Q: What does r2SCAN+rVV10 give for Pt2CuGa intermetallic (space group P4/mmm, no. 123)?
A: The ΔE_f is -0.52 eV/atom.

Task: estimate the DFT-r2SCAN result for Pt2Ag5 intermetallic (space group C2/m, no. 12).
Answer: ΔE_f -0.01 eV/atom